First-principles data

According to PBE, the (111) fluorite-type CoSi2 surface (film 15.3 angstroms in thickness) has an electron work function of 5.09 eV. Experiment gives CoSi2 (Fm-3m) a work function of 4.55 eV (polycrystal). According to PBEsol, K2PdBr3Cl (space group Amm2) has a maximum phonon frequency at Γ (simulation cell) of 308.3 1/cm and an E_mix (ref. K2PdBr4 and K2PdCl4, both P4/mmm) of 0.984 meV/atom. At the PBE level, ZrHf2C3 (space group #164) shows a mean atomic volume of 12.7 Å³ per atom. At the optB88-vdW level, W3S4Se2 (space group #8) (remark: doubtful: it includes the strain energy of another functional's geometry) shows an E_f of -0.85 eV/atom. According to HSE06@PBE, MoSeTe (space group #164) has a calculated maximum gap around the Fermi energy of 0.811 eV and a calculated ε(lowest unoccupied) − ε(highest occupied) of 0.811 eV. At the r2SCAN level, PtPd2Li2SN8 (space group #12) shows a N(E) within ~0.4 eV of E_F of 0.529 states/eV per atom and an E_mix (ref. Li2Pd3SN8 and Li2Pt3SN8, both R-3m) of -8.862 meV/atom. According to r2SCAN, a Pd substitutional on Ni (PdNi) in Ni2Al3 (space group #166) (12.5% Pd doping) has a N(E) within ~0.4 eV of E_F of 0.606 states/eV per atom. At the BLYP level, the (010) Al5Cu4Au surface (space group #8) (film 8.2 angstroms in thickness) (remark: doubtful) shows a N(E) within ~0.2 eV of E_F of 0.383 states/eV per atom.